{"formula": "amorphous InGaZnO4", "case": "24 Ga atoms, defect-free, quenched sample 2", "xc": "DFT-r2SCAN", "remark": "not checked against measurements; a learned potential made the glass", "Ga 1s XPS binding energy shift from the all-Ga average (initial-state approximation, mean of the 17 sites coordinated to 4 O) [eV]": 0.00, "Ga 1s XPS binding energy shift from the all-Ga average (initial-state approximation, mean of the 7 sites coordinated to 5 O) [eV]": 0.01}
{"formula": "In-Ga-O in the amorphous phase (In:Ga at. ratio 1:2)", "case": "48 Ga atoms, undefected host, quenched structure no. 2", "xc": "DFT-r2SCAN", "remark": "not checked against measurements; a learned potential made the glass", "Ga 1s XPS binding energy shift from the all-Ga average (initial-state approximation, mean of the 29 sites coordinated to 4 O) [eV]": 0.04, "Ga 1s XPS binding energy shift from the all-Ga average (initial-state approximation, mean of the 14 sites coordinated to 5 O) [eV]": -0.06, "Ga 1s XPS binding energy shift from the all-Ga average (initial-state approximation, mean of the 5 sites coordinated to 6 O) [eV]": -0.10}